Calculated properties

At the r2SCAN+rVV10 level, ZnS(100) (F-43m) grown on LaAlO3(01-12) (R-3c), lattice match 3 shows a shortest distance across of 1.88 Å.

At the r2SCAN+rVV10 level, TiW(110) (Fd-3m) [bcc (110)] grown on BN(110) (F-43m) shows a shortest distance across of 1.97 Å and an interface dipole of -0.639 eV.

According to r2SCAN+rVV10, PbF2(110) (Fm-3m) grown on Y3Al5O12(110) (Ia-3d) has a shortest distance across of 1.72 Å.

At the r2SCAN+rVV10 level, Im-3m Cr(100) on F-43m ZnTe(100), fit 2 shows a shortest distance across of 2.61 Å and an interface dipole of 0.136 eV.

According to r2SCAN+rVV10, Mo(110) (Im-3m) grown on LaAlO3(110) (Pm-3m) has a shortest distance across of 2.15 Å and an interface dipole of 1.26 eV.

According to r2SCAN+rVV10, W(110) (Im-3m) grown on YPO4(100) (I4_1/amd), lattice match 2 has a shortest distance across of 2.11 Å and an interface dipole of 0.843 eV.

According to r2SCAN+rVV10, HfN(100) (Fm-3m) grown on BN(100) (F-43m) has a shortest distance across of 2.04 Å and an interface dipole of -4.32 eV.

According to r2SCAN+rVV10, TmTl(110) (Pm-3m) grown on Gd2Ti2O7(110) (Fd-3m) has a shortest distance across of 2.10 Å and an interface dipole of 1.06 eV.

At the r2SCAN+rVV10 level, Ni3N(11-21) (P6_322) grown on BaBr2(001) (Pnma) shows a shortest distance across of 2.47 Å and an interface dipole of 1.79 eV.

According to r2SCAN+rVV10, TiSi2(010) (Cmcm) grown on CaS(100) (Fm-3m) has a shortest distance across of 2.76 Å and an interface dipole of 0.800 eV.

According to r2SCAN+rVV10, Ag3Sn(100) (Pmmn) grown on Li2S(111) (Fm-3m) has a shortest distance across of 2.80 Å and an interface dipole of 1.22 eV.

According to r2SCAN+rVV10, Ag(100) (Fm-3m) grown on PbO(100) (Pbcm) has a shortest distance across of 2.92 Å and an interface dipole of 0.924 eV.

At the r2SCAN+rVV10 level, Hf3Al3C5(0001) (P6_3/mmc) grown on BeTe(110) (F-43m) shows a shortest distance across of 2.36 Å and an interface dipole of -1.27 eV.

At the r2SCAN+rVV10 level, Ta5N6(0001) (P6_3/mcm) grown on CaSb2O6(11-20) (P-31m), lattice match 3 shows a shortest distance across of 2.02 Å and an interface dipole of -0.430 eV.

At the r2SCAN+rVV10 level, Au(111) (Fm-3m) grown on CuAlTe2(110) (I-42d), lattice match 2 shows a shortest distance across of 2.55 Å and an interface dipole of 0.783 eV.

At the r2SCAN+rVV10 level, Ga(111) (Cmce) grown on In4Sn3O12(001) (P-1), lattice match 2 shows a shortest distance across of 1.88 Å and an interface dipole of -0.702 eV.

According to r2SCAN+rVV10, P4/mmm TiAl(001) on Fm-3m Li3Sb(111), fit 3 has a shortest distance across of 2.64 Å and an interface dipole of 2.50 eV.

According to r2SCAN+rVV10, Hf(0001) (P6_3/mmc) grown on Al2O3(0001) (R-3c) has a shortest distance across of 2.23 Å and an interface dipole of 1.46 eV.

According to r2SCAN+rVV10, IrO2(100) (P4_2/mnm) grown on CaTiO3(001) (Pnma) has a shortest distance across of 1.83 Å and an interface dipole of 1.60 eV.

At the r2SCAN+rVV10 level, Au(111) (Fm-3m) grown on CrBr3(0001) (R-3) shows a shortest distance across of 3.05 Å and an interface dipole of 0.0607 eV.

At the r2SCAN+rVV10 level, ZrN(100) (Fm-3m) grown on CaO(100) (Fm-3m), lattice match 2 shows a shortest distance across of 2.29 Å and an interface dipole of 1.16 eV.

At the r2SCAN+rVV10 level, Cmcm NiB(111) on Fm-3m CdF2(110) shows a shortest distance across of 1.40 Å and an interface dipole of 0.765 eV.

At the r2SCAN+rVV10 level, LaPt2(100) (Fd-3m) grown on NaCl(100) (Fm-3m) shows a shortest distance across of 2.98 Å and an interface dipole of 1.07 eV.

According to r2SCAN+rVV10, NaCl(100) (Fm-3m) grown on NdAlO3(01-12) (R-3c) has a shortest distance across of 2.20 Å.